rutile TiO2 with 2 Ga_Ti and 1 V_O per 8-f.u. cell (lowest arrangement found, (101) film clamped to the lattice of SnO2, space group P1) was studied in r2SCAN+rVV10 (remark: not checked against measurements; for one orientation of the dopants; the film keeps a shear from its dopants' order), where its in-plane strain εa imposed through the basal lattice constant (tensile > 0) equals 3.64 % and its film in-plane strain set through cell parameter c (positive in tension) equals 7.64 %.
rutile TiO2 with 2 Ga_Ti and 1 V_O per 8-f.u. cell (lowest arrangement found, (110) film clamped to the lattice of IrO2, space group P1) was studied in LDA (remark: not checked against measurements; for one orientation of the dopants; the film keeps a shear from its dopants' order), where its in-plane strain εa imposed through the basal lattice constant (tensile > 0) equals -2.42 % and its film in-plane strain set through cell parameter c (positive in tension) equals 6.58 %.
rutile TiO2 with 2 Y_Ti and 1 V_O per 8-f.u. cell (lowest arrangement found, (110) film clamped to the lattice of RuO2, space group Cm) was studied in PBEsol (remark: not checked against measurements; the rutile cell may be better seen as another phase, as it has trigonal-prismatic sites; the rutile cell is partly reconstructed; for one orientation of the dopants; the film keeps a shear from its dopants' order), where its in-plane strain εa imposed through the basal lattice constant (tensile > 0) equals -5.93 % and its film in-plane strain set through cell parameter c (positive in tension) equals -0.85 %.